crystal & system & method & remark & result \\
\hline
gas-phase reaction Al(N(CH3)2)(C2H5)2 → AlH(N(CH3)2)(C2H5) + C2H4 & - & RPBE//PBE0-D3(BJ) & the same calculation in ωB97M-V missed its lab check & reaction enthalpy at 298 K 90.6 kJ/mol \\
gas-phase reaction In(OtBu)3 + NH3 → In(NH2)(OtBu)2 + tBuOH & - & CCSD(T)//PBE0-D3(BJ) & not checked against measurements & reaction enthalpy at 298 K 29.3 kJ/mol \\
the gas-phase reaction Ru(EtCp)2 → Ru(EtCp) + EtCp & - & ωB97M(2)//PBE0-D3(BJ) & not checked against measurements; far from the other functionals & reaction enthalpy at 298 K 628.7 kJ/mol \\
gas-phase reaction MoCl5 + B(OH)(OSiH3)2 → Mo(OB(OSiH3)2)Cl4 + HCl & second reactant: a molecular model of boron's hydroxyl; surface modeled: silica & PW6B95-D3(BJ)//ωB97X-D3(BJ) & not checked against measurements & reaction enthalpy at 298 K -13.2 kJ/mol \\
gas-phase ligand exchange Pt(acac)2 + BH3 → PtH(acac) + BH2OC(CH3)(CHC(CH3)(O)) & acac: acetylacetonate & ωB97M-V//ωB97X-D3(BJ) & not checked against measurements & reaction enthalpy at 298 K -20.0 kJ/mol; Gibbs energy of reaction at 100 °C and 1 bar -46.4 kJ/mol; Gibbs energy of reaction at 200 °C and 1 bar -53.7 kJ/mol; Gibbs energy of reaction at 300 °C and 1 bar -61.0 kJ/mol; Gibbs energy of reaction at 400 °C and 1 bar -68.2 kJ/mol \\
the gas-phase reaction Mn(iPr-amd)2 + H2O → Mn(OH)(iPr-amd) + HiPr-amd & iPr-amd: N,N'-diisopropylacetamidinato & PBE0-D3(BJ) & not checked against measurements & reaction enthalpy at 298 K 53.6 kJ/mol; reaction entropy at 298 K and 1 bar 53 J/(mol K) \\
gas-phase insertion Si(CH3)3(N(CH3)2) + SiF2 → CH3N(CH3)Si(CH3)2SiF2CH3 & - & ωB97M-V//ωB97X-D3(BJ) & - & reaction enthalpy at 298 K -117.0 kJ/mol; Gibbs energy of reaction at 100 °C and 1 bar -54.6 kJ/mol; Gibbs energy of reaction at 200 °C and 1 bar -37.1 kJ/mol; Gibbs energy of reaction at 300 °C and 1 bar -19.6 kJ/mol; Gibbs energy of reaction at 400 °C and 1 bar -2.3 kJ/mol \\
the gas-phase abstraction Rh(acac)(cod) + H → Rh(cyclo[CH2CH2CHCHCH2CHCHCH])(acac) + H2 & acac: acetylacetonate, cod: 1,5-cyclooctadiene & ωB97M-V//ωB97X-D3(BJ) & this method missed its lab check on transition metals' reaction enthalpies & reaction enthalpy at 298 K -61.9 kJ/mol; Gibbs energy of reaction at 100 °C and 1 bar -74.6 kJ/mol; Gibbs energy of reaction at 200 °C and 1 bar -78.2 kJ/mol; Gibbs energy of reaction at 300 °C and 1 bar -81.9 kJ/mol; Gibbs energy of reaction at 400 °C and 1 bar -85.6 kJ/mol \\
gas-phase reaction CH2NH → CH2N + H & - & ωB97M(2)//PBE0-D3(BJ) & - & reaction enthalpy at 298 K 368.3 kJ/mol \\
gas-phase reaction InMe2(OiPr) + H2O → InMe(OH)(OiPr) + CH4 & - & ωB97M(2)//PBE0-D3(BJ) & not checked against measurements & reaction enthalpy at 298 K -55.8 kJ/mol \\
abstraction SiCl$_{4}$(g) + H(g) → SiCl$_{3}$(g) + HCl(g) & - & PW6B95-D3(BJ)//ωB97X-D3(BJ) & - & reaction enthalpy at 298 K 21.3 kJ/mol \\
vapor-phase oxidative addition (OA) step CoCl$_{2}$ + SiH$_{4}$ → CoH(SiH$_{3}$)Cl$_{2}$ & - & r2SCAN-D4//ωB97X-D3(BJ) & the same calculation in ωB97M-V missed its lab check on transition metals' reaction enthalpies; a species has a lower, rearranged form; a species is a high-lying sextet, not what would really form & reaction enthalpy at 298 K 227.7 kJ/mol \\
gas-phase reaction Al(EtCp)I2 → AlI2 + EtCp & - & rev-vdW-DF2//PBE0-D3(BJ) & not checked against measurements & reaction enthalpy at 298 K 285.5 kJ/mol \\
gas-phase reaction WCl5 + SiH(NH2)3 → WHCl4 + SiCl(NH2)3 & second reactant: a molecular model of a hydride on nitride; surface modeled: silicon nitride & PW6B95-D3(BJ)//ωB97X-D3(BJ) & not checked against measurements; strong spin-orbit coupling is left out & reaction enthalpy at 298 K -26.8 kJ/mol \\
the gas-phase reaction SeH(OtBu) → Se + tBuOH & - & CCSD(T)//PBE0-D3(BJ) & not checked against measurements & reaction enthalpy at 298 K 87.3 kJ/mol \\
gas-phase abstraction Ru(cymene)(tmm) + H → Ru(cyclo[C(C(CH3)2)CHCHC(CH3)CHCH])(tmm) + H2 & cymene: p-cymene, tmm: trimethylenemethane & PBE0-D3(BJ)//ωB97X-D3(BJ) & the same calculation in ωB97M-V missed its lab check on transition metals' reaction enthalpies & reaction enthalpy at 298 K -68.3 kJ/mol \\
gas-phase reaction InCl2(NiPr2) → InHCl2 + iPrN=CMe2 & - & r2SCAN-D4//PBE0-D3(BJ) & not checked against measurements & reaction enthalpy at 298 K 72.8 kJ/mol \\
the gas-phase reaction InI3 + H2S → InI2(SH) + HI & - & ωB97M(2)//PBE0-D3(BJ) & not checked against measurements & reaction enthalpy at 298 K 53.6 kJ/mol \\
the gas-phase silylation WOF4 + SiH4 → WO(SiH3)F3 + HF & - & r2SCAN-D4//ωB97X-D3(BJ) & not checked against measurements & reaction enthalpy at 298 K 141.3 kJ/mol \\
ligand redistribution NbBr$_{5}$(g) + BH$_{3}$(g) → NbHBr$_{4}$(g) + BH$_{2}$Br(g) & - & PBE0-D3(BJ)//ωB97X-D3(BJ) & not checked against measurements & reaction enthalpy at 298 K 5.3 kJ/mol \\
gas-phase reaction NbO(NMe2)3 → Nb(O)H(NMe2)2 + MeN=CH2 & - & r2SCAN-D4//PBE0-D3(BJ) & not checked against measurements & reaction enthalpy at 298 K 190.7 kJ/mol \\
ligand redistribution Zn(CH$_{3}$)$_{2}$(g) + AlH$_{3}$(g) → ZnH(CH$_{3}$)(g) + AlH$_{2}$(CH$_{3}$)(g) & - & CCSD(T)//ωB97X-D3(BJ) & not checked against measurements & reaction enthalpy at 298 K -8.8 kJ/mol \\
ligand redistribution Ti(CH$_{3}$)Cl$_{3}$(g) + BH$_{3}$(g) → TiH(CH$_{3}$)Cl$_{2}$(g) + BH$_{2}$Cl(g) & - & PW6B95-D3(BJ)//ωB97X-D3(BJ) & not checked against measurements & reaction enthalpy at 298 K 90.8 kJ/mol \\
ligand redistribution WO$_{2}$Cl$_{2}$(g) + Al(CH$_{3}$)$_{3}$(g) → WO$_{2}$(CH$_{3}$)Cl(g) + Al(CH$_{3}$)$_{2}$Cl(g) & - & PBE0-D3(BJ)//ωB97X-D3(BJ) & not checked against measurements & reaction enthalpy at 298 K -54.1 kJ/mol \\
gas-phase reaction GaH2(NMe2) → GaH3 + MeN=CH2 & - & ωB97M(2)//PBE0-D3(BJ) & not checked against measurements & reaction enthalpy at 298 K 150.4 kJ/mol \\
gas-phase reaction CH3CHNC(CH3)NC(CH2)CH3 → CH3CHNCNC(CH2)CH3 + CH3 & - & PBE0-D3(BJ) & not checked against measurements & reaction enthalpy at 298 K 316.9 kJ/mol; reaction entropy at 298 K and 1 bar 178 J/(mol K) \\
gas-phase ligand exchange Cu(acac)2 + AlCl3 → Cu(acac)Cl + Al(acac)Cl2 & acac: acetylacetonate & PBE0-D3(BJ)//ωB97X-D3(BJ) & not checked against measurements & reaction enthalpy at 298 K -121.1 kJ/mol \\
the gas-phase ligand exchange RhCl3 + Zn(C2H5)2 → Rh(C2H5)Cl2 + Zn(C2H5)Cl & - & PBE0-D3(BJ)//ωB97X-D3(BJ) & not checked against measurements; a ground state's spin is unsure & reaction enthalpy at 298 K -189.1 kJ/mol \\
ligand redistribution NbF$_{5}$(g) + Zn(C$_{2}$H$_{5}$)$_{2}$(g) → Nb(C$_{2}$H$_{5}$)F$_{4}$(g) + Zn(C$_{2}$H$_{5}$)F(g) & - & PW6B95-D3(BJ)//ωB97X-D3(BJ) & not checked against measurements & reaction enthalpy at 298 K 28.5 kJ/mol \\
gas-phase reaction PH2(tBu) + HF → PH(tBu)F + H2 & - & ωB97M-V//PBE0-D3(BJ) & - & reaction enthalpy at 298 K -16.7 kJ/mol; Gibbs energy of reaction at 298 K and 1 bar -12 kJ/mol; Gibbs energy of reaction at 500 K and 1 bar -8 kJ/mol; Gibbs energy of reaction at 700 K and 1 bar -5 kJ/mol \\
the gas-phase reaction InCl3 + H2O → InCl2(OH) + HCl & - & r2SCAN-D4//PBE0-D3(BJ) & not checked against measurements & reaction enthalpy at 298 K 76.3 kJ/mol \\
gas-phase reaction AlH2(Me-amd) → AlH(CH3NC(CH2)NCH3) + H2 & Me-amd: N,N'-dimethylacetamidinate & ωB97M(2)//PBE0-D3(BJ) & the same calculation in ωB97M-V missed its lab check & reaction enthalpy at 298 K 157.7 kJ/mol \\